DFT results

bare Mo(110), reaction MoOCl4 → MoOCl3* + Cl* at a full inhibitor layer of butanal (bound by butanal → C4H7O* + ½ H2; 5.9 per nm²), 1.54 nm² cell by optB88-vdW//r²SCAN+rVV10 (remark: not checked against measurements; the inhibitors move aside, over an unknown barrier) => reaction energy from the separated reactants to the adsorbed products -0.92 eV
Me-amd* + HCOOH* → HMe-amd* + HCOO* on the Ru(10-11) surface, HMe-amd: N,N'-dimethylacetamidine, Me-amd: N,N'-dimethylacetamidinate by RPBE//rev-vdW-DF2 (remark: not checked against measurements) => reaction energy with each species adsorbed separately -0.96 eV
model SiOCH: methylated a-SiO2, 2.8 Si-CH3 nm⁻², 1.4 OH nm⁻², reaction O-H* + HfCl4 → O-HfCl3* + HCl, in-plane cell area 1.45 nm² by HSE06-D3(BJ)//r²SCAN+rVV10 (remark: not checked against measurements; one patch of a glass that a learned potential made; the slab may have a lower form) => reaction energy from the separated reactants to the adsorbed products -0.66 eV, reaction energy including product desorption, relative to the separated reactants -0.32 eV, ΔE_rxn (separated reactants → separated products, surface annealed) -0.46 eV, byproduct desorption energy, E_des 0.33 eV
the reaction CH3CH* → CH2CH* + H* on Ru/Si-terminated CsCl-type RuSi(110) by optB88-vdW//rev-vdW-DF2 (remark: not checked against measurements) => reaction energy with each species adsorbed separately -0.10 eV
decomposition of chemisorbed or physisorbed CH3CHCHC to surface-bound CH3CCHC and H on Al/Ir-terminated IrAl(110) by rev-vdW-DF2 (remark: not checked against measurements) => reaction energy with each species adsorbed separately 0.11 eV
reaction RhCp(CO)* → Rh(Cp)* + CO* on Rh(111) by r²SCAN+rVV10//rev-vdW-DF2 (remark: this method puts whole depositions too far uphill; the slab's lower magnetic state isn't used) => reaction energy with each species adsorbed separately 0.11 eV
bare W(110) slab, reaction MoCl5 → MoCl5* (between the inhibitors) at a full inhibitor layer of ethanol (bound by EtOH → C2H5O* + ½ H2; 6.7 per nm²), less one molecule per cell,, in-plane cell area 1.48 nm² by optB88-vdW//r²SCAN+rVV10 (remark: not checked against measurements; the inhibitors move aside, over an unknown barrier; the reference layer relaxed to a lower form) => reaction energy from the separated reactants to the adsorbed products -3.41 eV
reaction AlCpI* → AlI* + (Cp)* on Al/Ni-terminated NiAl(110) by rev-vdW-DF2 (remark: this method puts whole depositions too far uphill) => reaction energy with each species adsorbed separately 0.18 eV
Ir(C2H4)(acac)* → Ir(C2H4)* + acac* on Ir(111), acac: acetylacetonate by optB88-vdW//rev-vdW-DF2 (remark: this method puts whole depositions too far uphill) => reaction energy with each species adsorbed separately 0.01 eV
H-transfer step from adsorbed CH2C(CH2)O to the Cu(111) surface, CH2C(CH2)O* → CH2C(CH)O* + H* by RPBE//rev-vdW-DF2 (remark: not checked against measurements) => reaction energy with each species adsorbed separately 1.17 eV
amorphous HfO2 with 6.7 OH/nm², reaction [C6H5S]* + HfCl4 → Cl* + [C6H5S]HfCl3 at a full inhibitor layer of benzenethiol (bound by PhSH + OH* → C6H5S* + H2O; 4.2 per nm²), less one molecule per cell,, in-plane cell area 1.19 nm² by HSE06-D3(BJ)//r²SCAN+rVV10 (remark: not checked against measurements; one patch of a glass that a learned potential made) => reaction energy including product desorption, relative to the separated reactants 0.23 eV
Cl loss from adsorbed MoO(NH2)Cl to give MoO(NH2)* and Cl* on β-Mo2N(001) with Mo/N termination by optB88-vdW//rev-vdW-DF2 (remark: this method puts whole depositions too far uphill) => reaction energy with each species adsorbed separately -0.25 eV